Computed values

* (10-10)-oriented Ga$_{3}$In$_{2}$NiY$_{3}$ surface in #189, 6.1 Å thick: HISS WF 3.60 eV
* Ag$_{3}$Cu in #166: PET-OMat-S (machine-learned potential) bulk modulus B 95 GPa
* (110)-oriented Al$_{2}$RhTa surface in #123, 8.3 Å thick: r2SCAN+SOC surface energy σ 2.16 J/m²
* LaRhPdP2 in P4/nmm, (100) surface, 8.4 Å film: rVV10 electronic density of states near the Fermi level (within about 0.2 eV) 0.621 states/eV per atom
* (110)-oriented InLa$_{5}$Se$_{4}$ surface in #87, 13.7 Å thick: r2SCAN meta-GGA surface energy σ 0.75 J/m²
* Ag$_{2}$BBaSe$_{4}$ in #121: r2SCAN meta-GGA lattice constant a 6.870 Å, unit-cell parameter c 7.993 Å
* AuRu$_{2}$Ti$_{3}$ in #123, Ti$_\text{Au}^{0}$, 24-atom host supercell: r2SCAN meta-GGA electronic density of states near the Fermi level (within about 0.4 eV) 0.735 states/eV per atom
* CGe$_{5}$PbSi$_{4}$Sn in #146: DFT (PBEsol) electronic density of states near the Fermi level (within about 0.4 eV) 0.221 states/eV per atom